{"formula": "gas-phase electron-impact dissociative ionization e + SiFBr3 → SiFBr2⁺ + Br + 2e", "xc": "B2GP-PLYP-D3(BJ)//ωB97X-D3(BJ)", "remark": "not checked against measurements", "E_th (thermochemical, 0 K) [eV]": 11.76}
{"formula": "gas-phase dissociative ionization e⁻ + GaCl(OMe) → Ga(OMe) + Cl⁺ + 2 e⁻", "xc": "r2SCAN-D4//ωB97X-D3(BJ)", "remark": "not checked against measurements", "E_th (thermochemical, 0 K) [eV]": 15.38}
{"formula": "the gas-phase dissociative ionization e⁻ + Co(SiCl3)(CO) → Co(CO)⁺ + SiCl3 + 2 e⁻", "xc": "B2GP-PLYP-D3(BJ)//ωB97X-D3(BJ)", "remark": "not checked against measurements", "E_th (thermochemical, 0 K) [eV]": 9.87}
{"formula": "gas-phase DEA reaction TaCl3Br + e⁻ → TaCl3⁻ + Br", "xc": "r2SCAN-D4//ωB97X-D3(BJ)", "remark": "not checked against measurements; a ground state's spin is unsure", "E_th (thermochemical, 0 K) [eV]": 2.51}
{"formula": "gas-phase dissociative ionization e⁻ + c-Si6H12 → H11Si6 (SMILES [SiH]1[SiH2][SiH2][SiH2][SiH2][SiH2]1) + H⁺ + 2 e⁻", "case": "parent molecule: cyclohexasilane", "xc": "B2GP-PLYP-D3(BJ)//ωB97X-D3(BJ)", "remark": "not checked against measurements", "E_th (thermochemical, 0 K) [eV]": 17.09}
{"formula": "gas-phase DEA reaction COF2 + e⁻ → CF2⁻ + O", "xc": "PBE0-D3(BJ)//ωB97X-D3(BJ)", "remark": "not checked against measurements", "E_th (thermochemical, 0 K) [eV]": 6.58}
{"formula": "Si atom loss on electron ionization of gas-phase Si(OSiH3) (giving rearranged SiH3O⁺ + 2e⁻)", "xc": "PBE0-D3(BJ)//ωB97X-D3(BJ)", "remark": "not checked against measurements", "E_th (thermochemical, 0 K) [eV]": 11.35}
{"formula": "reaction RhH(PF3)4(g) + e⁻ → RhH(PF3)3(g) + PF3⁺(g) + 2e⁻", "xc": "r2SCAN-D4//ωB97X-D3(BJ)", "remark": "not checked against measurements", "E_th (thermochemical, 0 K) [eV]": 12.50}
{"formula": "gas-phase ion-pair dissociation e⁻ + AlBrI → AlBr⁺ + I⁻ + e⁻", "xc": "r2SCAN-D4//ωB97X-D3(BJ)", "remark": "not checked against measurements", "E_th (thermochemical, 0 K) [eV]": 7.73}
{"formula": "gas-phase dissociative ionization e⁻ + EtCpH → EtCp + H⁺ + 2 e⁻", "case": "parent molecule: 1-ethylcyclopentadiene", "xc": "PBE0-D3(BJ)//ωB97X-D3(BJ)", "E_th (thermochemical, 0 K) [eV]": 16.91}
{"formula": "the gas-phase ion-pair formation e⁻ + RuO2(OH)2 → RuO(OH)2⁺ + O⁻ + e⁻", "xc": "CCSD(T)//ωB97X-D3(BJ)", "remark": "not checked against measurements; some of this molecule's thresholds have a large triples correction", "E_th (thermochemical, 0 K) [eV]": 12.11}
{"formula": "gas-phase dissociative electron attachment e⁻ + Si(nPr)F2 → Si(nPr)F⁻ + F", "xc": "CCSD(T)//ωB97X-D3(BJ)", "remark": "not checked against measurements", "E_th (thermochemical, 0 K) [eV]": 4.71}
{"formula": "the gas-phase dissociative ionization e⁻ + CaF → Ca + F⁺ + 2 e⁻", "xc": "CCSD(T)//ωB97X-D3(BJ)", "remark": "not checked against measurements", "E_th (thermochemical, 0 K) [eV]": 22.77}
{"formula": "the gas-phase dissociative ionization e⁻ + ZrF4(NHMe2) → ZrF3(NHMe2)⁺ + F + 2 e⁻", "xc": "ωB97M-V//ωB97X-D3(BJ)", "remark": "not checked against measurements", "E_th (thermochemical, 0 K) [eV]": 12.44}
{"formula": "loss of H⁻ from GaHCl on gas-phase electron attachment to leave neutral GaCl", "xc": "PBE0-D3(BJ)//ωB97X-D3(BJ)", "remark": "not checked against measurements", "E_th (thermochemical, 0 K) [eV]": 0.38}
{"formula": "gas-phase dissociative ionization e⁻ + GeHMe3 → GeHMe2⁺ + CH3 + 2 e⁻", "xc": "r2SCAN-D4//ωB97X-D3(BJ)", "remark": "not checked against measurements", "E_th (thermochemical, 0 K) [eV]": 9.98}
{"formula": "gas-phase ion-pair dissociation e⁻ + HfF3 → HfF2⁺ + F⁻ + e⁻", "xc": "PBE0-D3(BJ)//ωB97X-D3(BJ)", "remark": "not checked against measurements", "E_th (thermochemical, 0 K) [eV]": 11.05}
{"formula": "gas-phase dissociative electron attachment e⁻ + Ga(NMe2)2 → Ga(NMe2) + NMe2⁻", "xc": "ωB97M-V//ωB97X-D3(BJ)", "remark": "not checked against measurements", "E_th (thermochemical, 0 K) [eV]": 0.48}
{"formula": "gas-phase ion-pair dissociation e⁻ + GeO(OH)2 → Ge(OH)2⁺ + O⁻ + e⁻", "xc": "CCSD(T)//ωB97X-D3(BJ)", "remark": "not checked against measurements", "E_th (thermochemical, 0 K) [eV]": 11.97}
{"formula": "gas-phase electron-impact dissociative ionization e + TiH2 → TiH⁺ + H + 2e", "xc": "r2SCAN-D4//ωB97X-D3(BJ)", "remark": "not checked against measurements", "E_th (thermochemical, 0 K) [eV]": 9.44}
{"formula": "gas-phase electron-impact dissociative ionization e + SF3 → SF2⁺ + F + 2e", "xc": "B2GP-PLYP-D3(BJ)//ωB97X-D3(BJ)", "remark": "not checked against measurements", "E_th (thermochemical, 0 K) [eV]": 12.36}
{"formula": "gas-phase dissociative electron attachment e⁻ + HfH(NMe2) → HfH⁻ + NMe2", "xc": "PBE0-D3(BJ)//ωB97X-D3(BJ)", "remark": "not checked against measurements; the spin-orbit correction may lower a closed shell slightly too much", "E_th (thermochemical, 0 K) [eV]": 3.62}
{"formula": "the gas-phase dissociative ionization e⁻ + Ni(C2H4)(CO)2 → Ni(C2H4)(CO) + CO⁺ + 2 e⁻", "xc": "r2SCAN-D4//ωB97X-D3(BJ)", "remark": "not checked against measurements", "E_th (thermochemical, 0 K) [eV]": 15.76}
{"formula": "the gas-phase dissociative ionization e⁻ + AlH2(NMe3) → AlH(NMe3) + H⁺ + 2 e⁻", "xc": "ωB97M-V//ωB97X-D3(BJ)", "remark": "not checked against measurements", "E_th (thermochemical, 0 K) [eV]": 15.83}